At the r2SCAN+U level, Mn2ZrF8 (C2/m) shows an electric field gradient (EFG) V_zz at manganese nuclei of -3.01 ×10²¹ V/m², a quadrupole asymmetry parameter for manganese of 0.94, a magnitude of the Mn quadrupole coupling constant of 24.0 MHz, a highest nuclear quadrupole resonance frequency of manganese of 6.42 MHz, an electric field gradient (EFG) V_zz at zirconium nuclei of 7.14 ×10²¹ V/m² and a quadrupole asymmetry parameter for zirconium of 0.26.